Computed values

1. LiNb₂O₅ (space group Cmcm): r²SCAN+DMFT on the frontier bands at 600 K, paramagnetic mass enhancement by DMFT on the frontier bands 1.3, electronic heat capacity coefficient γ by DMFT on the frontier bands, per formula unit 2.9 mJ/(mol K²), paramagnet's gap by DMFT on the frontier bands 0.0 eV, paramagnet's lasting local moment along one axis by DMFT on the frontier bands 0.1 μB